{"formula": "shandite-type Rh3Sn2S2", "case": "P_S, sublattice concentration 1/8", "xc": "r2SCAN", "substitution energy E_sub [eV]": 0.14}